Calculated properties

* hcp Cd, +2% biaxial strain in the (0001) plane, other dimensions held: AM05 (remark: doubtful) average band velocity magnitude at E_F 11.91 10⁵ m/s
* SiSe2 in #72, -3.6% uniaxial strain along [001]: PBE+D3(BJ) m_h* (harmonic average over directions) 1.225 m0, E_strained − E_unstrained 9.962 meV atom⁻¹, uniaxial stress (+ tensile, − compressive) -3.081 GPa